First-principles data

Q: What does LDA + Landauer transport give for Ni at the Σ11 (113)[1-10] symmetric tilt grain boundary in fcc Rh (substituting for Rh, 2.78 solute atoms per nm²) (remark: the same calculation in r2SCAN missed its lab check on pure metals' clean boundaries; what a magnetic solute adds depends strongly on the functional; the functionals differ on the solute's moment; may not be converged; its magnetic state is unsure)?
A: The specific resistance for spin-up electrons is 0.472 fΩ m² and the spin-down specific resistance is 0.472 fΩ m².

Q: What does r2SCAN ΔSCF on r2SCAN+rVV10 geometries give for a surface O atom (bonded to H and Si, and to Zr of the adsorbate; donating an H bond to O; level with the adsorbate-free surface's top heavy atom) beside the adsorbed product of the step O-SiMe3* + ZrCl4 → O-ZrCl3* + SiMe3Cl (earlier: SiMe3(NMe2) binds at O-H and loses NMe2 as HNMe2) on α-cristobalite SiO2(101) with 4.9 Q³ silanols/nm² (coverage 0.61 per nm²) (remark: its lab check passed, but had no case like this; the product may have lower forms)?
A: The O 1s BE (vs. E_vac of the adsorbate-free surface, one-point calibration to experiment) is 539.27 eV, the O 1s core-level shift with respect to the substrate line is 1.29 eV, the initial-state contribution to the substrate-referenced oxygen 1s binding-energy shift is 1.18 eV and the relaxation contribution to the O 1s chemical shift with respect to the substrate peak is 0.11 eV.

Task: estimate the rev-vdW-DF2 result for the reaction 1/2 CoSi(s) + SiH2Cl2(g) → 1/2 CoSi2(s) + 1/2 SiCl4(g) + H2(g) (remark: not checked against measurements).
Answer: ΔE_el for the reaction -0.19 eV, reaction free energy at 200 °C with each gas at 1 bar -0.37 eV, reaction free energy at 300 °C with each gas at 1 bar -0.40 eV and reaction free energy at 400 °C with each gas at 1 bar -0.44 eV

Task: estimate the r2SCAN+rVV10 result for butylsilane adsorbed on amorphous Al2O3 with 7.2 OH per 100 Å² of surface (1.11 nm² cell) (remark: not checked against measurements; includes a surface proton's move; one patch of a glass that a learned potential made; the slab has a lower form).
Answer: molecular ΔE_ads (negative for binding) -0.78 eV

Task: estimate the r2SCAN-D4//ωB97X-D3(BJ) result for the gas-phase reaction of Ga(OAc) with a free electron to produce Ga and the OAc⁻ anion (remark: not checked against measurements).
Answer: thermodynamic threshold (T = 0 K) 1.55 eV

Task: estimate the HSE06 result for a threefold-coordinated Si atom with one dangling bond and three N neighbours, near the interface between Si3N4 and the polar faces of GaN (1.0 Å into the amorphous Si3N4 from interface 2, the N face, (000-1), of GaN against Si3N4, total charge +1, reaction: Si-H + H on an anion → bare Si + H2) (remark: one path at one site in one model; the bonds that change differ from those named; not checked against measurements).
Answer: initial-state energy relative to an isolated neutral dangling bond, gas-phase H2 and a hole at the valence-band maximum of GaN -4.38 eV, E_TS relative to isolated DB⁰ + H2(g) + h⁺ at the GaN VBM -2.48 eV and final-state energy relative to the isolated neutral dangling bond, gas-phase H2 and a hole at the GaN VBM -2.85 eV

Task: estimate the r2SCAN with HSE06 band edges result for interstitial Mg in zinc-blende AlAs in F-43m (in the growth that favours it most, with chemical potentials relative to the elements of -0.49 eV for Mg) (remark: a lower state may be missing; not checked against measurements).
Answer: E_form at the VBM (q = +2) -0.44 eV, E_form at the VBM (q = +1) 1.62 eV and ΔH_f (E_F = E_VBM + E_g/2) 1.65 eV

Q: What does ωB97M-V//ωB97X-D3(BJ) give for the reaction MoF2(NH2)(g) + e⁻ → MoF2⁻(g) + NH2(g) (remark: not checked against measurements; a ground state's spin is unsure)?
A: The thermodynamic threshold (T = 0 K) is 2.46 eV.

Task: estimate the transition-state theory on RPBE//r2SCAN+rVV10 result for the reaction NH3(g) → NH2* + H* (dissociative adsorption; NH2 goes to the Al atom and H to the N atom) at two bonded surface atoms (bare Al and bare N) on clean AlN(11-20) surface (1.07 nm² cell) (remark: r2SCAN+rVV10 missed its lab check on barriers).
Answer: log rate (base 10, s⁻¹ per free site) with the gas at 1 Torr as the initial state, at 1100 °C 3.1, log rate (base 10, s⁻¹ per free site) with the gas at 1 Torr as the initial state, at 1350 °C 3.1, log rate (base 10, s⁻¹ per free site) with the gas at 1 Torr as the initial state, at 1600 °C 3.2, log10 of the rate constant in s⁻¹ from the adsorbed state at 1100 °C 9.4, log10 of the rate constant in s⁻¹ from the adsorbed state at 1350 °C 10.1 and log10 of the rate constant in s⁻¹ from the adsorbed state at 1600 °C 10.5

Task: estimate the r²SCAN result for β-Ga2O3 (C2/m) with Ta on 2.5% of the Ga sites (9.5×10²⁰ cm⁻³) (periodic array of neutral dopants, site beside 6 O, at the undoped r2SCAN lattice, no spin-orbit coupling) (remark: not checked against measurements).
Answer: impurity potential seen by electrons 1.19 eV from E_C at a crystal momentum transfer of 0.67 Å⁻¹ (rms matrix element × V_cell) 14 eV Å³

Task: estimate the ωB97M-V/SMD//B3LYP-D4 result for the aqueous cleavage of the Si-O bond of Si(OH)2F-OSi(OH)3 (a cluster model of SiO2) by NH2OH (by its O) (3 further explicit waters, etchant at 1 mol/L, associative path) (remark: this method missed its lab check; in ωB97M-V/SMD it lies below a neighboring minimum, so is no barrier from that side).
Answer: G_rel of the 2nd TS (3 H transfers, T = 25 °C, zero at isolated reactants) 66.1 kJ/mol

Task: estimate the CCSD(T)//ωB97X-D3(BJ) result for the gas-phase dissociative ionization e⁻ + W(CO)2(NO) → W(CO)(NO)⁺ + CO + 2 e⁻ (remark: not checked against measurements; some of this molecule's thresholds have a large triples correction; a ground state's spin is unsure).
Answer: thermodynamic threshold (T = 0 K) 9.30 eV

Task: estimate the r2SCAN+rVV10 result for rock-salt AlN co-doped with 4.17 at.% Mg and 4.17 at.% Zr (cation basis) (stress-free, one quasi-random Al44Mg2Zr2N48 cell) (remark: this method missed its lab check).
Answer: ΔE vs. wurtzite (B4) 272.5 meV per formula unit

Q: What does r²SCAN give for an O atom (bonded to 1 In and 2 Ga; 3.70 Å from the defect) at an O vacancy (charge +2; the missing O was bonded to 2 In and 1 Zn; nearest metals In at 2.0 Å, In at 2.1 Å, Zn at 2.3 Å, Ga at 3.1 Å and Zn at 3.2 Å) in reduced-density amorphous InGaZnO4 (ρ = 5.24 g cm⁻³) (remark: such values missed their lab check; a learned potential made the glass; includes a lasting rearrangement of the glass)?
A: The nuclear quadrupole coupling constant C_Q of ¹⁷O is 3.51 MHz and the asymmetry parameter η of the electric field gradient tensor is 0.15.

Task: estimate the rev-vdW-DF2//PBE0-D3(BJ) result for the gas-phase reaction Al(CH3CH(CH2)CH3)Cl2 → Al(CH3CH(CH2)CH3)Cl + Cl (remark: not checked against measurements).
Answer: reaction enthalpy Δ_rH at T = 298 K 475.1 kJ/mol

Task: estimate the rev-vdW-DF2 on r2SCAN+rVV10 geometries result for single Ti atom on freestanding pristine monolayer 1T-PtS2 (remark: the same calculation in r2SCAN+rVV10 missed its lab check; may not be converged).
Answer: E_TS (through-sheet penetration, free atom = 0) -4.21 eV

Q: What does ωB97M-V//r2SCAN+rVV10 give for TiBr4 adsorbed on monolayer MoS2 (freestanding) (coverage 0.72 per nm², intact) (remark: not checked against measurements)?
A: The adsorption energy (negative if bound) is -0.58 eV.

Q: What does ωB97M(2)//ωB97M-V give for the gas-phase reaction IrCl3 + H2 → IrHCl2 + HCl (remark: not checked against measurements; oxidative addition wasn't searched)?
A: The single-step enthalpy barrier at 298 K from separated reactants is 34.6 kJ/mol.

Q: What does r²SCAN give for an O atom (bonded to 1 In and 2 Ga; 1.72 Å from the defect) at interstitial H (charge +1; as a hydroxyl; nearest metals Ga at 2.4 Å, In at 2.5 Å, Ga at 2.7 Å, Ga at 2.8 Å and In at 3.2 Å) in amorphous In-Ga-Zn-O (In:Ga:Zn = 2:2:1) (remark: not checked against measurements; a learned potential made the glass; without the cell's charged background, about 0.2 eV higher per unit of positive charge; with the core hole its sign may differ)?
A: The O 1s binding energy shift in the initial-state approximation, relative to the O mean in the pristine film is -0.06 eV and the initial-state O 1s core-level binding energy shift relative to the same atom in the defect-free structure is -0.04 eV.

Q: What does CCSD(T)//ωB97X-D3(BJ) give for the gas-phase dissociative electron attachment e⁻ + RhMeCl2 → RhCl2⁻ + CH3 (remark: not checked against measurements; a ground state's spin is unsure)?
A: The thermodynamic threshold (T = 0 K) is -1.33 eV.

Q: What does PBEsol on r2SCAN+rVV10 geometries give for a free-standing (101) film of 6 cation layers cut from tetragonal (P42/nmc) ZrO2 (indexed on a 3.6 × 3.6 × 5.2 Å cell, bare, doped with 1 Si for Zr per 45 Å² cell, dopants in the outermost cation layer) (remark: not checked against measurements)?
A: The Si solution energy E_sol (α-cristobalite as source, monoclinic ZrO2 as by-product) is 0.704 eV per Si and the dopant-induced shift in the vacuum-level step ΔE_vac (dopant side minus far side) is 0.71 eV.

Q: What does ωB97M-V//ωB97X-D3(BJ) give for the gas-phase dissociation WOCl4(PMe3)⁺ (in loosely held pieces) → WOCl3(PMe3)⁺ + Cl (remark: not checked against measurements)?
A: The dissociation energy at 0 K is 1.14 eV.

Task: estimate the r²SCAN result for Mo at an Hf site in a-Hf41Si11N48 (mean over sites) (remark: not checked against measurements; a learned potential made the glass; some hops differ from the host atom's; sites were chosen for an easy hop of the host's atom).
Answer: defect-pair binding energy with a neighbouring V_Hf (positive: attractive, negative: repulsive) -0.49 eV

Task: estimate the HSE06 result for polar orthorhombic (Pca21) HfO2 with Mn on 3.12% of the cation sites and compensating vacancies on 1.56% of the O sites (stress-free, one quasi-random Hf31MnO63 cell) (remark: not checked against measurements).
Answer: polycrystalline bulk modulus in the Hill approximation 213 GPa and modulus of rigidity (Hill average) 111 GPa